First-principles data

[r2SCAN ΔSCF on r2SCAN+rVV10 geometries] bare (101) surface of anatase TiO2, F atom (in F3Si; bonded to Si, and to Ti of the surface) of reacted SiF4 (split into F3Si (on O and Ti) and F (on Ti)), coverage 0.86 per nm² (remark: its lab check passed, but had no case like this; other products may be lower): F 1s binding energy (referenced to the vacuum level of the adsorbate-free surface, calibrated to one measured line) = 692.77 eV
[RPBE ΔSCF on r2SCAN+rVV10 geometries] uncovered (0001) face of cobalt, F atom (bonded to 3 Co of the surface; one of 2 alike) of reacted SF4 (split into F2S (on Co) and 2 × F (on Co)), coverage 1.19 per nm² (remark: its lab check passed, but had no case like this; other products may be lower): binding energy of the F 1s photoemission line (zero at the Fermi level, calibrated using one measured line) = 683.75 eV